Calculated properties

the gas-phase dissociative electron attachment e⁻ + MeSO3H → CH3SO3⁻ + H, parent molecule: methanesulfonic acid by r2SCAN-D4//ωB97X-D3(BJ) (remark: not checked against measurements) => thermochemical threshold energy at 0 K 0.19 eV
polar dissociation of an isolated MoHCl2 molecule to MoCl2⁺ and H⁻ by electron impact by r2SCAN-D4//ωB97X-D3(BJ) (remark: not checked against measurements) => thermochemical threshold energy at 0 K 10.33 eV
gas-phase dissociative electron attachment e⁻ + AlH2(OiPr) → AlH2 + OiPr⁻ by CCSD(T)//ωB97X-D3(BJ) (remark: not checked against measurements) => thermochemical threshold energy at 0 K 3.27 eV
gas-phase dissociative electron attachment e⁻ + MoCl3(NMe2) → MoCl3⁻ + NMe2 by ωB97M-V//ωB97X-D3(BJ) (remark: not checked against measurements) => thermochemical threshold energy at 0 K 0.25 eV
the gas-phase ion-pair formation e⁻ + Cu(NHMe) → Cu⁻ + NHMe⁺ (rearranged) + e⁻ by CCSD(T)//ωB97X-D3(BJ) (remark: not checked against measurements) => thermochemical threshold energy at 0 K 7.04 eV
the gas-phase ion-pair formation e⁻ + Ir(MeCp)2 → Ir(MeCp)⁺ + MeCp⁻ + e⁻ by PBE0-D3(BJ)//ωB97X-D3(BJ) (remark: not checked against measurements) => thermochemical threshold energy at 0 K 9.28 eV
the gas-phase dissociative ionization e⁻ + Sn(tBu)(NMe2)3 → Sn(NMe2)3⁺ + tBu + 2 e⁻ by r2SCAN-D4//ωB97X-D3(BJ) (remark: not checked against measurements) => thermochemical threshold energy at 0 K 8.19 eV
polar dissociation of an isolated MoOFCl molecule to MoFCl⁺ and O⁻ by electron impact by ωB97M-V//ωB97X-D3(BJ) (remark: not checked against measurements) => thermochemical threshold energy at 0 K 13.87 eV
reaction TiClBr(g) + e⁻ → TiBr(g) + Cl⁻(g) by CCSD(T)//ωB97X-D3(BJ) (remark: not checked against measurements) => thermochemical threshold energy at 0 K 1.63 eV
gas-phase dissociative electron attachment e⁻ + n-C3F7 → C2F5⁻ + CF2, parent molecule: heptafluoropropyl radical by B2GP-PLYP-D3(BJ)//ωB97X-D3(BJ) (remark: not checked against measurements) => thermochemical threshold energy at 0 K 0.49 eV
gas-phase dissociative electron attachment e⁻ + SiCl(NHMe) → Si(NHMe) + Cl⁻ by CCSD(T)//ωB97X-D3(BJ) (remark: not checked against measurements) => thermochemical threshold energy at 0 K 0.95 eV
gas-phase dissociative electron attachment e⁻ + HfMeF → HfF⁻ + CH3 by r2SCAN-D4//ωB97X-D3(BJ) (remark: not checked against measurements; the spin-orbit correction may lower a closed shell slightly too much) => thermochemical threshold energy at 0 K 2.65 eV
gas-phase electron-impact dissociative ionization Ga(OH) + e⁻ → OH⁺ + Ga + 2e⁻ by ωB97M-V//ωB97X-D3(BJ) (remark: not checked against measurements) => thermochemical threshold energy at 0 K 17.63 eV
the gas-phase ion-pair formation e⁻ + InMe3(PH3) → InMe2(PH3)⁺ + CH3⁻ + e⁻ by ωB97M-V//ωB97X-D3(BJ) (remark: not checked against measurements) => thermochemical threshold energy at 0 K 8.00 eV
the gas-phase dissociative ionization e⁻ + AlH2(vinyl) → AlH2 + C2H3⁺ + 2 e⁻ by PBE0-D3(BJ)//ωB97X-D3(BJ) (remark: not checked against measurements) => thermochemical threshold energy at 0 K 12.42 eV
the gas-phase dissociative ionization e⁻ + SiF4(thf) → SiF4⁺ + THF + 2 e⁻, thf: tetrahydrofuran by ωB97M-V//ωB97X-D3(BJ) (remark: not checked against measurements) => thermochemical threshold energy at 0 K 15.40 eV
gas-phase ion-pair formation e⁻ + InMe2(PH3) → InMe(PH3)⁺ + CH3⁻ + e⁻ by CCSD(T)//ωB97X-D3(BJ) (remark: not checked against measurements) => thermochemical threshold energy at 0 K 7.98 eV
gas-phase dissociative ionization e⁻ + AlMeF2 → AlF2⁺ + CH3 + 2 e⁻ by r2SCAN-D4//ωB97X-D3(BJ) (remark: not checked against measurements) => thermochemical threshold energy at 0 K 12.15 eV
electron-attachment-induced fragmentation of vapor-phase TaCl5(CO) into TaCl4(CO)⁻ and neutral Cl by ωB97M-V//ωB97X-D3(BJ) (remark: not checked against measurements) => thermochemical threshold energy at 0 K 0.68 eV
gas-phase ion-pair formation e⁻ + ZrF3(NMe2) → ZrF3⁺ + NMe2⁻ + e⁻ by r2SCAN-D4//ωB97X-D3(BJ) (remark: not checked against measurements) => thermochemical threshold energy at 0 K 11.13 eV
polar dissociation of an isolated RuF(NH2) molecule to Ru(NH2)⁺ and F⁻ by electron impact by B2GP-PLYP-D3(BJ)//ωB97X-D3(BJ) (remark: not checked against measurements) => thermochemical threshold energy at 0 K 8.89 eV
gas-phase dipolar dissociation e⁻ + Si(NH3) → NH3⁺ + Si⁻ + e⁻ by CCSD(T)//ωB97X-D3(BJ) (remark: not checked against measurements) => thermochemical threshold energy at 0 K 9.65 eV
gas-phase dissociative electron attachment e⁻ + Si(tBu)F3 → Si(tBu)F2⁻ + F by r2SCAN-D4//ωB97X-D3(BJ) (remark: not checked against measurements) => thermochemical threshold energy at 0 K 5.31 eV
gas-phase dissociative electron attachment e⁻ + HfCpCl → HfCl⁻ + Cp by CCSD(T)//ωB97X-D3(BJ) (remark: not checked against measurements; a ground state's spin is unsure) => thermochemical threshold energy at 0 K 4.20 eV
appearance of O⁺ from gaseous SeO(OH) under electron impact (co-products: Se(OH) + 2 e⁻) by r2SCAN-D4//ωB97X-D3(BJ) (remark: not checked against measurements) => thermochemical threshold energy at 0 K 18.03 eV
gas-phase dissociative ionization e⁻ + Ru(Me-amd)(CO)2 → Ru(CO)2 + Me-amd⁺ (rearranged) + 2 e⁻, Me-amd: N,N'-dimethylacetamidinato by PBE0-D3(BJ)//ωB97X-D3(BJ) (remark: not checked against measurements) => thermochemical threshold energy at 0 K 12.15 eV
gas-phase dissociative ionization e⁻ + Ta(OMe)5 → Ta(OMe)4 + OCH3⁺ (rearranged) + 2 e⁻ by PBE0-D3(BJ)//ωB97X-D3(BJ) (remark: not checked against measurements) => thermochemical threshold energy at 0 K 11.61 eV
gas-phase dissociative electron attachment e⁻ + AlH(OtBu) → AlH + OtBu⁻ by PBE0-D3(BJ)//ωB97X-D3(BJ) (remark: not checked against measurements) => thermochemical threshold energy at 0 K 1.82 eV
the gas-phase dissociative ionization e⁻ + Co(CO)2(NO)(PH3) → Co(CO)2(PH3) + NO⁺ + 2 e⁻ by B2GP-PLYP-D3(BJ)//ωB97X-D3(BJ) (remark: not checked against measurements; spin-contaminated) => thermochemical threshold energy at 0 K 11.29 eV
dissociative ionization of gaseous SO2(OH) by electron impact to give SO2 + OH⁺ + 2 e⁻ by PBE0-D3(BJ)//ωB97X-D3(BJ) (remark: not checked against measurements) => thermochemical threshold energy at 0 K 14.31 eV
gas-phase formation of the bare Mn⁺ ion via e⁻ + Mn(O2CH) → Mn⁺ + O2CH + 2e⁻ by r2SCAN-D4//ωB97X-D3(BJ) (remark: not checked against measurements) => thermochemical threshold energy at 0 K 10.99 eV
the gas-phase dissociative ionization e⁻ + Hf(NMe2)(OMe) → Hf(OMe) + NMe2⁺ + 2 e⁻ by ωB97M-V//ωB97X-D3(BJ) (remark: not checked against measurements; a ground state's spin is unsure; the ion is taken intact, though it has a lower isomer) => thermochemical threshold energy at 0 K 12.63 eV